Computed values

Task: estimate the DFT (r2SCAN) result for In$_{2}$O(PO$_{4}$) in C2/m, #12.
Answer: electronic permittivity by r2SCAN 3.83

Task: estimate the DFT (r2SCAN) result for Ga$_{4}$SnO$_{7}$ in Pmn2$_{1}$, #31.
Answer: electronic permittivity by r2SCAN 3.54

Task: estimate the DFT (r2SCAN) result for monoclinic cesium tin chloride.
Answer: electronic permittivity by r2SCAN 3.34

Q: What does DFT (r2SCAN) give for BP4S3Br3 in P21/m?
A: The electronic permittivity by r2SCAN is 4.13.

Task: estimate the DFT (r2SCAN) result for wurtzite aluminum nitride.
Answer: electronic permittivity by r2SCAN 4.20
As measured, AlN (P63mc) has an electronic permittivity of 4.6.

Task: estimate the DFT (r2SCAN) result for BCl$_{3}$ (boron trichloride) in P6$_{3}$/m, #176.
Answer: electronic permittivity by r2SCAN 2.48

Task: estimate the DFT (r2SCAN) result for MgIn2Se2S2 in R-3m.
Answer: electronic permittivity by r2SCAN 5.78

Q: What does DFT (r2SCAN) give for InAsSe in Pnma, #62?
A: The electronic permittivity by r2SCAN is 8.48.

Task: estimate the DFT (r2SCAN) result for lithium niobite (LiNbO$_{2}$).
Answer: electronic permittivity by r2SCAN 8.27

Task: estimate the DFT (r2SCAN) result for P4S5 in P21/m.
Answer: electronic permittivity by r2SCAN 5.33

Q: What does DFT (r2SCAN) give for ZnAlON in Pca2$_{1}$, #29?
A: The electronic permittivity by r2SCAN is 4.11.

Task: estimate the DFT (r2SCAN) result for 2H delafossite silver aluminate.
Answer: electronic permittivity by r2SCAN 5.31